When trigonal strontium copper arsenide (Sr3Cu4As4) [No. 164] is calculated with r2SCAN, the nearest-neighbour Cu–As distance is 2.40 Å and the nearest-neighbour Sr–As distance is 3.11 Å. When KCoTeO6 [P312] is calculated with r²SCAN+U, the nearest-neighbour Co–O distance is 1.85 Å, the nearest-neighbour Te–O distance is 1.93 Å and the nearest-neighbour K–O distance is 2.74 Å.